DFT results

| crystal | space group | theory | density [g/cm³] | mean distance to the nearest neighbour [Å] | lattice constant a [Å] | lattice constant b [Å] | lattice constant c [Å] | β of the conventional cell [°] |
|---|---|---|---|---|---|---|---|---|
| FrNa₂I₂Br | Cm | r2SCAN | 4.297 | 3.251 | 25.66 | 4.695 | 8.155 | 108.5 |